Q: What does MVS give for Bi2SbGaTe6 (R3m)?
A: The electronic density of states near the Fermi level (within about 0.2 eV) is 0.043 states/eV per atom.

Q: What does GGA-PBEsol give for the calcium osmium iron phosphide CaOsFeP₂ (I4̄m2, no. 119)?
A: The electronic density of states near the Fermi level (within about 0.2 eV) is 0.407 states/eV per atom, the G_VRH is 92.03 GPa, the isotropic Young's modulus in the Voigt–Reuss–Hill (VRH) scheme is 221.3 GPa, the second-order elastic constant C11 is 303.1 GPa, the second-order elastic constant C12 is 110.3 GPa and the second-order elastic constant C13 is 60.16 GPa.